| formula | symmetry | system | method | remark | result |
|---|---|---|---|---|---|
| Si–O bond cleavage in Si(OSiH<sub>3</sub>)<sub>2</sub>F-OSiH<sub>3</sub> (a cluster model of SiO<sub>2</sub>) by F⁻ in aqueous solution | - | 3 further explicit waters, etchant at 1 mol/L, associative path | PBE0-D3(BJ)/SMD//B3LYP-D4 | this method missed its lab check | Gibbs energy of the reactant complex relative to the separated reactants (25 °C) 29.7 kJ/mol; Gibbs energy of the first transition state relative to the separated reactants (Si-F forms, 25 °C) 42.2 kJ/mol; Gibbs energy of the first intermediate relative to the separated reactants (adduct, 25 °C) 12.7 kJ/mol; Gibbs energy of the second transition state relative to the separated reactants (Si-O forms, 25 °C) 47.7 kJ/mol; Gibbs energy of the second intermediate relative to the separated reactants (adduct, 25 °C) 47.8 kJ/mol; Gibbs energy of the third transition state relative to the separated reactants (3 H transfers, 25 °C) 82.0 kJ/mol |
| HF<sub>2</sub>⁻ attack on Si(SiH<sub>3</sub>)<sub>3</sub>–Cl (molecular model of silicon after a halogen etch) in water with rupture of the Si–Cl bond | - | 3 further explicit waters, etchant at 1 mol/L, direct path with no adduct | LC-ωPBE-D3(BJ)/SMD//B3LYP-D4 | this method missed its lab check | Gibbs energy of the reactant complex relative to the separated reactants (25 °C) 25.7 kJ/mol; Gibbs energy of the product complex relative to the separated reactants (25 °C) -16.6 kJ/mol |
| As dangling bond, one As, one Ga and one In backbond, near the Al<sub>2</sub>O<sub>3</sub>/In<sub>0.5</sub>Ga<sub>0.5</sub>As(001) interface with As-terminated In<sub>0.5</sub>Ga<sub>0.5</sub>As | - | 1.4 Å into the In0.5Ga0.5As from interface 2, the lower As-terminated (001) face of In0.5Ga0.5As against Al2O3, total charge -1, reaction: As-H + H in a bond of the channel → bare As + H2 | r²SCAN | one path at one site in one model; the bonds that change differ from those named; not checked against measurements | energy of the initial state relative to the neutral dangling bond alone, H2 in the gas and an electron at the conduction edge of In0.5Ga0.5As -0.13 eV; energy of the transition state relative to the neutral dangling bond alone, H2 in the gas and an electron at the conduction edge of In0.5Ga0.5As 1.08 eV; energy of the final state relative to the neutral dangling bond alone, H2 in the gas and an electron at the conduction edge of In0.5Ga0.5As -0.16 eV |
| the gas-phase dissociative electron attachment e⁻ + CF3CH2OH → CF3CHOH⁻ (rearranged) + H | - | parent molecule: 2,2,2-trifluoroethanol | CCSD(T)//ωB97X-D3(BJ) | not checked against measurements | thermochemical threshold energy at 0 K 1.70 eV |
| gas-phase reaction MoO2Cl2(PMe3) → MoO2Cl2 + PMe3 | - | - | PBE0-D3(BJ) | - | Mo-P distance to the leaving ligand in the reactant 2.555 Å; total Wiberg-Mayer bond order to the leaving ligand 0.53; relaxed force constant of the bond that breaks 122 N/m; Bader charge on the leaving ligand in the reactant 0.37 e; electronic dissociation energy to unrelaxed fragments 204 kJ/mol |
| Cl-terminated Si(111) with one Cl per top-layer Si atom | - | etch step (*Si)SiCl3 → *SiCl + SiCl2(g) (SiCl2 leaving; once the site has reacted with 2 HCl), 1.15 nm² cell | RPBE//r2SCAN+rVV10 | not checked against measurements; includes the strain of a crowded layer | reaction energy (to the adsorbed products, before desorption) -1.10 eV |
| Cu | Fm-3m, no. 225 | free-standing 0.62 nm thick (111) film, 3 atomic layers, 300 K, current along [1-21] | PBEsol on rescaled r2SCAN geometries | not checked against measurements | ballistic conductance per width 9.59 G₀/nm; ballistic conductance per cross-sectional area 1.20 ×10¹⁵ S/m²; ratio to the bulk's ballistic conductance per area 1.06; ratio to the bulk's conductivity (at the same constant relaxation time) 1.05 |
| CH<sub>2</sub>CH(CH<sub>2</sub>)O* → CH<sub>2</sub>CHCH<sub>2</sub>* + O* on Rh(211) | - | - | harmonic transition-state theory on RPBE//rev-vdW-DF2 | - | log10 of the forward rate constant in s⁻¹ (200 °C) 7.9; log10 of the forward rate constant in s⁻¹ (300 °C) 8.8; log10 of the forward rate constant in s⁻¹ (400 °C) 9.5; log10 of the backward rate constant in s⁻¹ (300 °C, per site at unit coverages) -7.0 |
| GaN(0001), with three Cl for every four top Ga atoms | - | etch step *GaCl2 + *N + HF(g) + HF(g) → *GaCl2-F + *N-H + HF(g) (HF splitting its H-F bond over GaCl2 and N, with a second HF as the proton's relay), 1.05 nm² cell | HSE06-D3(BJ)//r2SCAN+rVV10 | not checked against measurements; the polar slab has an unscreened field | co-adsorption energy of both molecules before reaction (negative if bound) -0.89 eV |
| bcc Mo Σ5 (210)[001] symmetrical tilt grain boundary with Zr impurity | - | substituting on the most compressed Mo site, one solute atom per 0.89 nm² | r²SCAN | this method missed its lab check | segregation energy from a substitutional site in bulk Mo (negative if bound) -0.05 eV |
| B + V system (two neutral atoms in free space) | - | lowest electronic state found, relative to the separate atoms | scalar-relativistic Hartree-Fock | not checked against measurements | interaction energy (0.1 Å apart) 8475.7 eV; interaction energy (0.125 Å apart) 5954.8 eV; interaction energy (0.15 Å apart) 4395.2 eV; interaction energy (0.2 Å apart) 2595.3 eV; interaction energy (0.25 Å apart) 1628.2 eV; interaction energy (0.3 Å apart) 1071.6 eV |
| wurtzite AlN with In on 8.33% of the cation sites | - | stress-free, one quasi-random Al44In4N48 cell, uniform polarization reversal through the layered hexagonal structure | r2SCAN+rVV10 | this method missed its lab check; real films switch at far lower fields | intrinsic coercive field from the path's steepest slope (forward) 33.8 MV/cm; intrinsic coercive field from the path's steepest slope (backward) 33.8 MV/cm |
| amorphous Al<sub>2</sub>O<sub>3</sub> surface at a coverage of 7.2 OH per nm² | - | surface Al atom (bonded to 4 O, and to O of the adsorbate; 1.5 Å below the adsorbate-free surface's top heavy atom) beside reacted HCHO (turned into CH3O2 (with OH from the slab, on Al)), coverage 0.90 per nm² | PBEsol ΔSCF on r2SCAN+rVV10 geometries | one small patch, and a learned potential made the glass; the surface is metastable, as it has a lower form; its calibration, in a metal, may not carry over; other products may be lower | core-level Al 2p3/2 binding energy (from the vacuum level of the adsorbate-free surface, calibrated to one measured line) 79.38 eV |
| amorphous-phase In<sub>2</sub>O<sub>3</sub> | - | O atom (bonded to 3 In; 3.87 Å from the defect) at interstitial H (charge +1; as a hydroxyl; nearest metals In at 2.9 Å, In at 2.9 Å, In at 2.9 Å, In at 3.1 Å and In at 3.1 Å) | LAK on r2SCAN geometries | such values missed their lab check; a learned potential made the glass; the sign means little, as η is near 1 | quadrupole coupling C_Q of ¹⁷O 4.38 MHz |
| clean Ru(0001) vs. SiOCH modelled as methylated a-SiO<sub>2</sub> with 2.8 Si-CH<sub>3</sub>/nm² and 1.4 OH/nm² | - | initial uptake of bis(ethylcyclopentadienyl)ruthenium after the inhibitor hexafluoroacetylacetone (enol) (100 Pa; a full layer wherever it stays), precursor at 10 Pa | transition-state theory on r2SCAN+rVV10 (no better than guessing on published processes) | this method missed its lab check on sticking probabilities; first steps on ideal surfaces, not a film's selectivity; one patch of a glass that a learned potential made; the slab may have a lower form; this approach missed its lab check on selectivity; uptake on Ru(0001) is rough; uptake on SiOCH may be too high | log10 of the uptake rate on Ru(0001) over that on SiOCH (250 °C) 13.2; log10 of the uptake rate on Ru(0001) over that on SiOCH (350 °C) 10.2 |
| gas-phase reaction GeMe3(OtBu) → GeMe2(OtBu) + Me | - | - | ωB97M(2)//PBE0-D3(BJ) | - | bond dissociation enthalpy at 298 K 338.2 kJ/mol |